{"compound": "ZrCl₄ adsorption on clean P6_3mc ZnO(101̄0)", "system": "adsorbed as the whole molecule, 0.75 per square nanometre", "method": "HSE06-D3//r2SCAN+rVV10", "remark": "not checked against measurements", "adsorption energy E_ads (negative = exothermic) [eV]": -4.33}
{"compound": "(2×1) Si(100) with Cl on every dimer atom, one each", "system": "etch step Cl2(g) → Cl (held as an anion, near the surface but with no covalent bond to it) + Cl (on the site's own Si and its neighbour Si), with the surface's Si-Si (the named bond) parted (the first reaction of Cl2 near the Si-Si dimer bond of (*Si)2(*SiCl)SiCl), A = 1.18 nm² per surface cell", "method": "HSE06-D3(BJ)//r2SCAN+rVV10", "remark": "not checked against measurements", "adsorption energy of the unreacted molecule (negative = exothermic) [eV]": -0.19, "reaction energy ΔEr from the isolated reactants to the product [eV]": -0.04}
{"compound": "gaseous dmap⁺", "system": "singlet, rearranged, cation of: 1-dimethylamino-2-propoxyl radical", "method": "ωB97X-D3(BJ)", "Hirshfeld charge on O [e]": -0.23, "Hirshfeld charge on N [e]": 0.04}
{"compound": "gas-phase dissociative ionization e⁻ + TeCl(SMe) → TeCl⁺ + SMe + 2 e⁻", "method": "PBE0-D3(BJ)//ωB97X-D3(BJ)", "remark": "not checked against measurements", "Eth (thermochemical, 0 K) [eV]": 11.08}
{"compound": "the gas-phase dissociative electron attachment e⁻ + AlMe(OMe)2 → Al(OMe)2 + CH3⁻", "method": "PBE0-D3(BJ)//ωB97X-D3(BJ)", "remark": "not checked against measurements", "Eth (thermochemical, 0 K) [eV]": 3.53}
{"compound": "wurtzite gallium nitride", "space_group": "P6₃mc", "system": "Ga monovacancy next to F in an interstitial position, charge -1, spin 1/2, about C1 symmetry, nucleus: F with 1 N at 1.44 Å, part of the defect, 2.51 Å from the atom with the most spin", "method": "DD-PBE0 on HSE06 geometries", "¹⁹F isotropic hfc constant [MHz]": 49.8, "b(¹⁹F) in A∥ = a + 2b [MHz]": 40.7, "atomic spin population (Voronoi partitioning) [electrons]": 0.023}
{"compound": "hydroxylated monoclinic HfO2(-111), with 2.3 terminal OH and 2.3 bridging OH per nm²", "system": "band of the bend of OH bonded to two Hf (mixed with the Hf-O stretch of OH bonded to two Hf; the 4th highest in wavenumber of 5 such; one mode per cell) at the reacting site after the step O-HfCl3* + H2O → O-HfCl2(OH)* + HCl (earlier: HfCl4 binds at O-H and loses Cl as HCl), 1.3 nm² cell", "method": "rev-vdW-DF2", "remark": "such values missed their lab check in r2SCAN+rVV10; the product may have lower forms", "ν̃_harm [cm-1]": 593}
{"compound": "BH₃ adsorbed on a (0001) ruthenium surface already carrying 2.5 acetylacetonate groups per square nanometer", "system": "1.59 nm² cell, acac: acetylacetonate", "method": "optB88-vdW//rev-vdW-DF2", "remark": "the same calculation in rev-vdW-DF2 missed its lab check on clean surfaces", "E_ads (negative if bound) [eV]": -2.69}
{"compound": "indium zinc oxide (amorphous, 1 In per 3 Zn)", "system": "O atom (bonded to 2 In and 2 Zn; 2.64 Å from the defect) at an O vacancy (charge +2; the missing O was bonded to 1 In and 4 Zn; nearest metals Zn at 2.0 Å, Zn at 2.0 Å, In at 2.3 Å, Zn at 2.8 Å and Zn at 2.9 Å)", "method": "LAK on r2SCAN geometries", "remark": "such values missed their lab check; a learned potential made the glass; the sign means little, as η is near 1", "C_Q (e²qQ/h) of ¹⁷O [MHz]": 2.70}
{"compound": "AlSb", "space_group": "F-43m", "system": "Co on Al's site", "method": "r2SCAN+rVV10", "unpaired electron number in the q = 0 state": 2, "unpaired electron number in the q = -1 state": 3, "unpaired electron number in the q = -2 state": 2, "local magnetic moment on the Co atom in charge state 0, within its PAW sphere [Bohr magnetons]": 2.03, "local magnetic moment on the Co atom in charge state -1, within its PAW sphere [Bohr magnetons]": 2.20, "local magnetic moment on the Co atom in charge state -2, within its PAW sphere [Bohr magnetons]": 1.78}
{"compound": "hydrogenated amorphous carbon (a-C:H, 36 at.% H, C₉₆H₅₄ cell)", "system": "reaction C=C + HF → C(F)-CH of one molecule with one C=C bond, at one 1.34 Å bond picked for a low transition state, with the attacked C bonded to 3 C, and the double bond's other C to 1 H and 2 C at angles of 116° and 128° to the bond", "method": "r2SCAN+rVV10", "remark": "the glass is a bond-switching model", "calculated zone-center band gap of the bare supercell before adding the molecule [eV]": 2.74, "calculated Γ-point band gap of the supercell in the pre-reaction complex [eV]": 2.73, "calculated electronic gap of the cell at k = 0 in the transition state (TS) [eV]": 1.23, "calculated cell bandgap at the Γ point after the reaction [eV]": 2.74}
{"compound": "non-crystalline InGaZnO₄", "system": "O atom (bonded to 2 In and 1 Ga; 3.87 Å from the defect) at interstitial H (charge +1; as a hydroxyl; nearest metals Ga at 2.5 Å, Ga at 2.6 Å, In at 2.6 Å, Ga at 2.9 Å and Zn at 3.1 Å)", "method": "LAK on r2SCAN geometries", "remark": "such values missed their lab check; a learned potential made the glass", "C_Q (e²qQ/h) of ¹⁷O [MHz]": 5.41}
{"compound": "gaseous TiCl(OEt)", "system": "name: chloro(ethoxo)titanium", "method": "CCSD(T)//ωB97X-D3(BJ)", "remark": "not checked against measurements", "vertical IE [eV]": 7.35, "adiabatic ionization energy [eV]": 7.08, "vertical electron affinity (VEA) [eV]": 0.90, "EA_ad [eV]": 0.93, "VDE (anion) [eV]": 0.97}
{"compound": "hydroxylated α-Al₂O₃(0001) termination with 15.3 μ-OH/nm²", "system": "O atom (bonded to C; accepting 2 H bonds from O) of intact adsorbed CF3COOH, areal coverage of 0.73 per square nanometer", "method": "r2SCAN on r2SCAN+rVV10 geometries", "remark": "partly dissociated, with a bond stretched by over 18%", "ground-state partial charge on O from Bader analysis [e]": -1.21, "final-state Bader charge of O, including the core-hole charge [e]": -0.68, "increase in the adsorbate's Bader electron population with the core hole (an overestimate of the charge transfer)": 0.11}
{"compound": "single Zn adatom on bare α-quartz SiO2(0001), closed by siloxane bridges", "method": "rev-vdW-DF2", "remark": "the same calculation in r2SCAN+rVV10 missed its lab check on barriers", "activation energy for adatom hopping along the easiest direction [eV]": 0.015, "Ea for hopping along the second-fastest diffusion direction [eV]": 0.018}
{"compound": "O vacancy in an m-HfO₂(001) stack contacted on both sides by TaN(001) electrodes", "system": "site coordinated to 2 Hf and 1 Ta, 2.0 Å from the electrode's surface plane at interface 1, 7.5×10¹³ cm⁻²", "method": "r2SCAN meta-GGA", "remark": "one site in one model; the defect moves or rebonds away from this site", "electron transfer to the electrode from the defect (QTAIM/Bader), number of electrons": 1.25, "shortest cross-vacancy Hf-Hf distance [Å]": 3.18}
{"compound": "rutile tin dioxide", "system": "substitutional C impurity at the O site, charge -1, spin 1/2, about C2v symmetry, nucleus: Sn with 5 O at 2.06 to 2.12 Å and 1 C at 2.08 Å, 2.08 Å from the atom with the most spin, mean of 3 alike", "method": "r2SCAN on HSE06 geometries", "remark": "the isotropic part lacks core polarization", "a_iso(¹¹⁹Sn) [MHz]": 735, "axial component b of the tin-119 hyperfine tensor (A∥ = A_iso + 2b) [MHz]": -13.5}
{"compound": "free-standing (100) slab of monoclinic (P21/c) ZrO₂ with 6 cation layers", "system": "4 H₂O adsorbed on each surface per 28 Å² cell", "method": "HSE06 on r2SCAN+rVV10 geometries", "remark": "not checked against measurements; some molecules are loosely bound and turn easily; sensitive to the arrangement of H; the k-mesh can miss a band edge", "electron affinity from the bulk band edge for the surface with the higher vacuum level [eV]": 3.36, "Eea relative to the bulk conduction-band edge (face with the lower vacuum energy) [eV]": 3.27}
{"compound": "delta-Ni₅Ga₃", "system": "with lattice parameters ordered a < b", "method": "TASK", "remark": "not checked against measurements", "resistivity–mean free path product for transport along a, constant-λ approximation [×10⁻¹⁶ Ω m²]": 11.1, "product of bulk resistivity and electron mean free path for current along b, with constant mean free path [×10⁻¹⁶ Ω m²]": 16.0, "product of bulk resistivity and electron mean free path for current along c, with constant mean free path [×10⁻¹⁶ Ω m²]": 12.5, "ρλ averaged over directions at constant λ [×10⁻¹⁶ Ω m²]": 12.9}
{"compound": "orthorhombic ZrSi (zirconium monosilicide)", "space_group": "Cmcm", "system": "Zr self-interstitial", "method": "RPBE", "remark": "not checked against measurements; its lowest form is Zr on Si's site plus Si interstitial", "effective defect formation energy in the stoichiometric compound at 300 °C [eV]": 7.63, "association energy (energy cost of separating the pair) for Zr on Si's site and Si interstitial [eV]": 1.60}
{"compound": "4H-silicon carbide", "space_group": "P6₃mc", "system": "Ir in an interstitial position, overall spin moment 0 μB when the defect charge is +3, 1 μB when it is +2", "method": "HISS", "remark": "one charge is never the lowest (negative U); this method missed its lab check", "charge-state transition level (2+/3+) referenced to the VBM [eV]": 1.56, "charge-state transition level (2+/3+) under the CBM [eV]": 2.12}
{"compound": "La/Ta co-doped tetragonal ZrO₂ (P42/nmc) with 6.25% La and 6.25% Ta on the cation sites", "system": "εxx = εyy = +2% referred to the polar phase's (001) plane, this phase's own lowest-energy orientation, one SQS realization, Zr₂₈La₂Ta₂O₆₄", "method": "r2SCAN+rVV10", "remark": "the tetragonal cell is distorted, and is tetragonal only on average", "V per cation [Å³]": 35.57, "(σxx + σyy)/2 with z along the plane normal, tensile positive [GPa]": 5.3}
{"compound": "EtSH adsorbed on hydroxylated bixbyite Y2O3(111), with 3.1 bridging OH per nm²", "system": "adsorbed as the whole molecule, 0.52 per square nanometre", "method": "ωB97M-V//r2SCAN+rVV10", "remark": "not checked against measurements; at best metastable, as a reacted form is lower in r2SCAN+rVV10", "adsorption energy E_ads (negative = exothermic) [eV]": -0.75}
{"compound": "Mg2Ni3Si", "space_group": "R-3m", "method": "r2SCAN + Boltzmann transport", "remark": "this method missed its lab check", "ρph along the a axis at 295 K [micro-ohm cm]": 23.8, "phonon-limited electrical resistivity along c at 295 K [micro-ohm cm]": 6.68, "phonon-limited electrical resistivity at 295 K, averaged over directions [micro-ohm cm]": 12.8}